r2SCAN+rVV10 predicts that a gain peak (mostly the O-H stretch of weakly hydrogen-bonded OH bonded to Si; the 2nd highest in wavenumber of 3 such) in the infrared difference spectrum (after less before, reacting groups only, field normal to the surface, 20 cm-1 line width) of the step Hf-O-H* + ZrCl4 → Hf-O-ZrCl3* + HCl (earlier: HfCl4 binds at O-H and loses Cl as HCl, then H2O replaces the grafted group's Cl with OH, releasing HCl (three times)) on hydroxylated α-cristobalite SiO$_{2}$(101) (single silanols, 4.9 OH/nm²) (1.6 nm² cell) (remark: such values missed their lab check in r2SCAN+rVV10; the product may have lower forms) has a harmonic wavenumber of 3695 cm-1.